Simulation summary

bare Ru(0001) surface, trichloro(cyclopentadienyl)hafnium adsorbed on a full inhibitor layer of aniline (bound by aniline → C6H6N* + ½ H2; 1.9 per nm²), 1.57 nm² cell | r²SCAN+rVV10 | closest Cl···Ru contact, Cl of the molecule to Ru of the surface: 2.45 Å | closest approach of the molecule's Hf to any inhibitor N atom: 2.15 Å | height of the precursor's Hf relative to the undisturbed layer's topmost non-H atom: 0.7 Å | net molecular charge in the adsorbed state (Bader partitioning): -0.15 e